1. Ta₂Mn₄O₉ (No. 9): r2SCAN+U Mn-projected spin moment magnitude from a calculation with spin-orbit coupling 4.15 Bohr magnetons
2. EuV₂O₉I (No. 57): r2SCAN meta-GGA Eu-projected spin moment magnitude from a calculation with spin-orbit coupling 5.94 Bohr magnetons, net spin moment with SOC 5.98 μB per formula unit
3. LiCaUBr6 (P-31c): r2SCAN+U U-projected spin moment magnitude from a calculation with spin-orbit coupling 2.68 Bohr magnetons, net spin moment with SOC 2.90 μB per formula unit
4. Ba3In2NpO9 (P-3m1): r2SCAN+U Np-projected spin moment magnitude from a calculation with spin-orbit coupling 0.97 Bohr magnetons